Calculated properties

LAK on r2SCAN geometries predicts that an O atom (bonded to 1 In, 1 Ga and 2 Zn; 3.37 Å from the defect) at an O vacancy (charge +2; the missing O was bonded to 1 Ga and 2 Zn; nearest metals Ga at 2.5 Å, Zn at 2.8 Å, Zn at 2.9 Å, In at 3.0 Å and Ga at 3.7 Å) in amorphous InGaZnO₄ with a low mass density of 4.75 g cm⁻³ (remark: such values missed their lab check; a learned potential made the glass) has a quadrupole coupling C_Q of ¹⁷O of 2.85 MHz.